DFT results

formula & case & method & remark & result \\
\hline
AlN(10-10) with 1 ML of OH on Al and 1 ML of H on N (1 ML = one per top-layer atom of that element) & N atom (in C8H25HfN4; bonded to 2 C and Hf; one of 3 alike) of reacted Hf(NMe2)4 (split into C6H18HfN3 (on O) and C2H7N (with H from the slab, with no bond to the surface)), adsorbed at an areal density of 1.08/nm² & r2SCAN on r2SCAN+rVV10 geometries & the surface is metastable, as it has a lower form; other products may be lower & Bader atomic charge q(N) in the electronic ground state -1.30 e; final-state Bader charge of N, including the core-hole charge -1.21 e; Bader electrons gained by the adsorbate upon core-hole creation (overestimates the charge transfer) 0.13; difference between the highest and lowest initial-state N 1s shifts of like atoms 0.19 eV \\
β-Si3N4(0001) termination carrying 6.0 NH2 + 6.0 NH per nm² & N atom (in C12H29N3Ta; bonded to 2 C and Ta; one of 2 alike) of the adsorbed product of the step N-H* + Ta(NtBu)(NEt2)3 → N-Ta(NtBu)(NEt2)2* + HNEt2, adsorbed at an areal density of 0.67/nm² & r2SCAN on r2SCAN+rVV10 geometries & the product may have lower forms & Bader atomic charge q(N) in the electronic ground state -1.29 e; final-state Bader charge of N, including the core-hole charge -1.19 e; Bader electrons gained by the adsorbate upon core-hole creation (overestimates the charge transfer) 0.15; difference between the highest and lowest initial-state N 1s shifts of like atoms 0.10 eV \\
gallium mononitride & complex formed by interstitial gallium and a calcium-for-gallium substitution (Ga_i–Ca_Ga), charge state 0 & r²SCAN & - & Bader charge of one N atom 3.2 Å from the defect center -1.61 e; mean QTAIM charge q(N) of 2 atoms 3.5 Å from the centre of the defect -1.67 e; Bader charge of one N atom 3.7 Å from the defect center -1.67 e; Bader charge of one Ga atom 3.8 Å from the defect center (lower value of the 2 types at that distance) 1.28 e; Bader charge of one Ga atom 3.8 Å from the defect center (higher value of the 2 types at that distance) 1.59 e; Bader charge of one Ga atom 3.9 Å from the defect center 1.56 e \\